According to hybrid DFT (HSE06), Ca2BiI in R-3m (carriers: holes) has a hole mass in HSE06 without spin-orbit coupling, in the lightest direction of 0.78 mₑ, a hole mass in HSE06 without spin-orbit coupling, in the heaviest direction of 1.81 mₑ, an assured density-of-states mass of the holes in HSE06 without spin-orbit coupling of 1.50 mₑ, a complexity factor of the holes in HSE06 without spin-orbit coupling of 1.9, an assured complexity factor of the holes in HSE06 without spin-orbit coupling of 1.9 and a least vertical distance from the holes' band to the next, near its edge, in HSE06 without spin-orbit coupling of 0.00 eV.
According to hybrid DFT (HSE06), Ba24AuIn16P31 in P1 (carriers: holes) has a hole mass in HSE06 without spin-orbit coupling, in the lightest direction of 0.86 mₑ, an assured density-of-states mass of the holes in HSE06 without spin-orbit coupling of 2.79 mₑ, a complexity factor of the holes in HSE06 without spin-orbit coupling of 1.3, an assured complexity factor of the holes in HSE06 without spin-orbit coupling of 1.3 and a least vertical distance from the holes' band to the next, near its edge, in HSE06 without spin-orbit coupling of 0.61 eV.